DFT results

According to TASK, arsenic replacing a dangling-bond carbon atom back-bonded to three silicon atoms close to the interface of SiO2 with the polar surfaces of 4H-SiC (interface 2 (SiO2 on the carbon face, (000-1), of 4H-SiC), 1.0 Å into the 4H-SiC) (remark: one site in one model; one charge is only metastable; the same calculation in HSE06 missed its lab check) has a (+1/0) charge transition level above the VBM of 4H-SiC of -0.07 eV.